Calculations on GaAlN2 [Pmmn] (biaxially strained by -1% in the (100) plane) with DFT (r2SCAN) yield a cell volume per atom of 8.7 A^3/atom.

Calculations on BaBO3 [P1] with DFT-PBEsol yield a cell volume per atom of 15.5 A^3/atom.

Calculations on Ga5PAs2Sb2 [Imm2] with SOGGA yield a cell volume per atom of 24.0 A^3/atom.

With DFT (r2SCAN), we obtain for K2MgI4 [I4/mmm] a cell volume per atom of 42.2 A^3/atom.